Q: What does optB88-vdW give for monoclinic TiNbAl₆ (C2/m, monoclinic)?
A: The calculated E_gap is 0.0 eV.

Q: What does PBE+D3(BJ) give for Li4CuInSn2 (R-3m)?
A: The mean atomic volume is 17 A^3/atom.

Task: estimate the GGA-PBEsol result for CuAu-type InGaAs₂.
Answer: mean atomic volume 25 A^3/atom

Task: estimate the GGA-PBEsol result for tetragonal Fe₃PtPd₂ (P4/mmm, tetragonal).
Answer: near-Fermi-level density of states (DOS, window half-width ≈ 0.2 eV) 0.670 states/eV per atom, spin polarization ratio near the Fermi energy -53.34 % and largest local spin magnetic moment μ_spin 2.932 Bohr magnetons

Task: estimate the HSE06@PBE result for 8H-ZnS (P6₃mc, hexagonal) (under uniaxial strain of +4.5% in the [0001] direction).
Answer: calculated E_gap 2.9 eV
Experiment gives unstrained ZnS (8H, P63mc) a band gap of 3.83 eV.

Task: estimate the GGA-PBE result for Ga6AsN5 (P31m) (-0.8% biaxial strain in the (0001) plane).
Answer: unit cell dimension a 5.769 Å, c lattice constant 5.479 Å, calculated density 5.922 g/cm^3, mean nearest-neighbor separation 2.010 Å, minimum distance from N to its nearest neighbors 1.947 Å and longest N bond length in the first coordination shell 2.052 Å

Q: What does vdW-DF-cx give for BCT-ZnO ((001)-plane biaxial strain: +3%, cell clamped out of plane)?
A: The electron effective mass m* is 0.16 m0.
Experiment gives unstrained ZnO (wurtzite, P63mc) an electron mass of 0.24 m_e.

Task: estimate the GGA-PBE result for trigonal In₂GaAlO₄ (P3̄m1, trigonal).
Answer: unit cell dimension a 2.984 Å, c lattice constant 13.14 Å, calculated density 6.396 g/cm^3 and mean nearest-neighbor separation 2.064 Å

Task: estimate the LAK result for cubic K₂VSbO₆ (Fm3̄m, cubic) (at a pressure of 9 GPa).
Answer: calculated E_gap 1.7 eV

Task: estimate the DFT-LDA result for hexagonal CdSiSe₂ (P6̄m2, hexagonal).
Answer: wavenumber of the lowest-lying optical phonon at the Brillouin zone centre (negative if imaginary) 34.47 cm^-1

Task: estimate the PBE+U result for EuNi2Al3 (Cmcm).
Answer: unit cell dimension a 10.34 Å, lattice parameter b 7.776 Å and c lattice constant 5.138 Å

Task: estimate the r²SCAN result for hexagonal ThHg₂ (P6₃/mmc, hexagonal) (ε_biax = -2.4% in the (101̄0) plane) (remark: doubtful).
Answer: energy difference ΔE with respect to the unstrained lattice 12.14 meV atom⁻¹

Task: estimate the r²SCAN result for LiNbO3-type InFeO₃ (R3c, rhombohedral) (remark: not the ground state).
Answer: formation energy from the elements -1.7 eV per atom

Q: What does DFT-LDA give for hexagonal PbBeS₂ (P6̄m2, hexagonal)?
A: The hole effective mass (harmonic mean over directions) is 1.125 m0.

Task: estimate the r²SCAN result for InGaS2Te (Imm2).
Answer: mean atomic volume 29 A^3/atom

Task: estimate the GGA-PBE result for C15 CaIr₂.
Answer: near-Fermi-level density of states (DOS, window half-width ≈ 0.2 eV) 0.958 states/eV per atom